Simulation summary

| Formula | Method | r(Si···H) of the scissile bond in the transition structure [angstrom] | Magnitude of the imaginary vibrational wavenumber at the saddle point, slab kept rigid [cm-1] | Transition-state net Bader charge of the adsorbate [e] | ΔE_ZPE‡ for the forward reaction [eV] |
|---|---|---|---|---|---|
| reaction cyclo[CH(SiH)CHCHCHCH]* → cyclo[CH(Si)CHCHCHCH]* + H* on Si-terminated hexagonal MoSi2(10-11) | rev-vdW-DF2 | 1.88 | 162 | -1.44 | -0.06 |